formula	system	functional	remark	result
a-InGaZnO (In:Ga:Zn = 4:1:1)	O atom (bonded to 2 In and 1 Zn; 3.07 Å from the defect) at an O vacancy holding one H (charge -1; as H on metal; the missing O was bonded to 3 In and 1 Zn; nearest metals In at 1.9 Å, Zn at 2.2 Å, In at 2.3 Å, In at 2.5 Å and Ga at 3.2 Å)	HSE06 on r2SCAN geometries	such values missed their lab check; a learned potential made the glass; it may ionize in a larger cell; metals trap two of the electrons, and in HSE06 such forms are almost never as stable as charge +1	¹⁷O QCC (C_Q) 5.71 MHz
amorphous Ga-Zn-O with Ga:Zn = 1:2	O atom (bonded to 1 Ga and 3 Zn; 2.99 Å from the defect) at an O vacancy holding two H (charge 0; as two H on metals; the missing O was bonded to 1 Ga and 3 Zn; nearest metals Ga at 1.7 Å, Zn at 2.2 Å, Zn at 2.4 Å, Zn at 2.5 Å and Zn at 3.3 Å)	LAK on r2SCAN geometries	such values missed their lab check; a learned potential made the glass; includes a lasting rearrangement of the glass	¹⁷O QCC (C_Q) -3.51 MHz
amorphous In2O3	O atom (bonded to 4 In; 3.10 Å from the defect) at interstitial H (charge +1; as a hydroxyl; nearest metals In at 2.4 Å, In at 2.7 Å, In at 2.7 Å, In at 2.8 Å and In at 2.8 Å)	r2SCAN meta-GGA	such values missed their lab check; a learned potential made the glass	¹⁷O QCC (C_Q) 2.07 MHz; electric-field-gradient (EFG) asymmetry η 0.32
amorphous Ga-Zn-O with Ga:Zn = 1:5	O atom (bonded to 4 Zn at 1.91 to 2.04 Å), defect-free, melt-quenched sample 4	LAK on r2SCAN geometries	such values missed their lab check; a learned potential made the glass	¹⁷O QCC (C_Q) -2.69 MHz
amorphous In-Ga-O with In:Ga = 1:2	O atom (bonded to 1 In and 2 Ga at 1.90 to 2.10 Å), defect-free, melt-quenched sample 4	r2SCAN with semicore states	such values missed their lab check; a learned potential made the glass	¹⁷O QCC (C_Q) 5.34 MHz
a-InGaZnO (In:Ga:Zn = 5:1:6)	O atom (bonded to 2 In and 2 Zn; 2.58 Å from the defect) at interstitial H (charge -1; as H on metal; nearest metals Zn at 1.6 Å, Zn at 1.9 Å, In at 2.0 Å, Zn at 2.2 Å and In at 3.4 Å)	HSE06 on r2SCAN geometries	such values missed their lab check; a learned potential made the glass; usually not the lowest form at this charge	¹⁷O QCC (C_Q) 2.39 MHz
amorphous In-Zn-O with In:Zn = 5:1	O atom (bonded to 3 In and 1 Zn; 3.31 Å from the defect) at an O vacancy with one H 2.1 Å away (charge -1; as H on metal; the missing O was bonded to 3 In; the metals nearest to the vacant site are In at 1.7 Å, In at 1.8 Å, In at 2.2 Å, In at 3.6 Å and In at 3.9 Å)	HSE06 on r2SCAN geometries	such values missed their lab check; a learned potential made the glass; the structure isn't a minimum in HSE06; metals trap two of the electrons, and in HSE06 such forms are almost never as stable as charge +1	¹⁷O QCC (C_Q) -2.52 MHz
amorphous Ga-Zn-O with Ga:Zn = 5:1	O atom (bonded to 3 Ga at 1.78 to 2.09 Å), defect-free, melt-quenched sample 7	LAK on r2SCAN geometries	such values missed their lab check; a learned potential made the glass	¹⁷O QCC (C_Q) 4.88 MHz
amorphous In-Ga-O with In:Ga = 1:1	O atom (bonded to 3 In; 3.23 Å from the defect) at an O vacancy holding one H (charge -1; as H on metal; the missing O was bonded to 3 In and 1 Ga; nearest metals Ga at 1.9 Å, In at 2.4 Å, In at 2.6 Å, In at 2.7 Å and In at 3.1 Å)	HSE06 on r2SCAN geometries	such values missed their lab check; a learned potential made the glass; it may ionize in a larger cell; metals trap two of the electrons, and in HSE06 such forms are almost never as stable as charge +1; includes a lasting rearrangement of the glass	¹⁷O QCC (C_Q) 5.04 MHz
a-InGaZnO (In:Ga:Zn = 1:4:1)	O atom (bonded to 2 In and 2 Ga at 1.88 to 2.58 Å), defect-free, melt-quenched sample 7	LAK on r2SCAN geometries	such values missed their lab check; a learned potential made the glass	¹⁷O QCC (C_Q) 4.34 MHz
a-Ga2O3	O atom (bonded to 3 Ga; 3.13 Å from the defect) at interstitial H (charge +1; as a hydroxyl; nearest metals Ga at 2.4 Å, Ga at 2.4 Å, Ga at 2.8 Å, Ga at 3.0 Å and Ga at 3.3 Å)	r2SCAN meta-GGA	such values missed their lab check; a learned potential made the glass	¹⁷O QCC (C_Q) 5.74 MHz; electric-field-gradient (EFG) asymmetry η 0.41
a-InGaZnO (In:Ga:Zn = 4:2:3)	O atom (bonded to 1 In, 1 Ga and 1 Zn; 3.03 Å from the defect) at interstitial H (charge -1; as a hydroxyl; nearest metals Zn at 2.4 Å, In at 2.7 Å, In at 2.8 Å, In at 2.8 Å and Ga at 3.4 Å)	HSE06 on r2SCAN geometries	such values missed their lab check; a learned potential made the glass; it may ionize in a larger cell; metals trap two of the electrons, and in HSE06 such forms are almost never as stable as charge +1; includes a lasting rearrangement of the glass	¹⁷O QCC (C_Q) 3.16 MHz